First-principles data

Calculations on a neutral missing Mo atom (site 3 of 4) in W11Mo5 [Pm, #6] (W-rich environment, 32 atoms per supercell) with PET-OMat-S (machine-learned potential) yield a formation energy of 3.24 eV.
Calculations on a neutral Ge-on-Te antisite in Cu2CdGeS2Te2 [Fmm2] (32-atom cell, from the pure elements) with r2SCAN meta-GGA yield a formation energy of 1.49 eV.
Calculations on Pb substituting for Pt in CoPt3 [Pm-3m] (1 in 24) with HSE12 yield a near-Fermi-level density of states (DOS, window half-width ≈ 0.4 eV) of 0.399 states/eV per atom, a spin polarisation near the Fermi level of -2.01 %, a total spin moment ms of the cell of 27.25 Bohr magnetons and a largest local magnetic moment (spin contribution) of 2.539 Bohr magnetons.
Calculations on a neutral Fe-on-P antisite defect in ScFe2CP [Cmcm, #63] (30 atoms/cell) with r2SCAN meta-GGA yield a mean outward NN displacement Δr around the defect of -0.011 Å and a largest displacement magnitude among host-lattice atoms of 0.055 Å.
With TASK, we obtain for the (10-10) surface of BaCu2In [P63/mmc] (11.7 Å film) a WF of 2.02 eV.
With r2SCAN meta-GGA, we obtain for the (110) surface of WPtAu [P4/nmm] (9.8 Å film) a surface energy of 2.33 J/m^2.
With vdW-DF-cx, we obtain for MnPt4Ni5 (110) [P4/m, #83] (t_film = 8.4 Å) a net spin moment of 0.75 μB per atom.
Calculations on the (100) surface of Cd5S4Se [I-4] (13.9 Å film) with HSE06 hybrid DFT yield an electron affinity χ of 4.66 eV.